MoSeTe [P-3m1], P substituting for Se, 1 in 8 / LDA / calculated energy separation between the highest filled and lowest empty states 0.000 eV
trigonal In₃GaAl₂P₆ [No. 156], tin-on-phosphorus substitution (site 4 of 6), 4.17% Sn / PBEsol / unit cell dimension a 4.010 Å / cell length c 19.90 Å / average distance from the impurity site to the 4 nearest atoms 2.697 Å / change in cell volume per atom 1.240 %